r²SCAN gives InLiO2 (P63/mmc) (remark: doubtful) a hole mass (harmonic mean over directions) of 1.826 m_e.
HSE06+D3(BJ) predicts that InGa5Te3Se3 (Cm) has a calculated band gap of 1.69 eV.
GGA-PBEsol predicts that ordered Mg2Cd0.5Hg0.5CuSe4 (Pm) has a volume of 25.0 Å³/atom.
HSE06+D3(BJ) predicts that C31H19N3 (Cc) (at 4.5 GPa) has a mean electron effective mass of 3.47 m_e.